Computed values

According to HSE06, neutral Zn_Al in monoclinic Sc₃Zn₉Al₂ (C2/m) (28-atom cell, from the pure elements) (remark: doubtful: it includes the strain energy of another functional's geometry) has a formation energy of 0.13 eV.

According to PET-OMat-S (machine-learned potential), a neutral W vacancy in WPdNi6 (P4/mmm) (32-atom cell, from the pure elements) has a formation energy of 2.09 eV.

According to r2SCAN+D4, neutral Hᵢ in triclinic CdHg₅Te₆ (P1) (24-atom cell, from the pure elements) (remark: doubtful: it includes the strain energy of another functional's geometry) has a formation energy of 1.30 eV.

According to vdW-DF3-opt1, a neutral Pt interstitial in Cs2PtH4 (P42/mnm) (28-atom cell, from the pure elements) has a formation energy of 1.34 eV.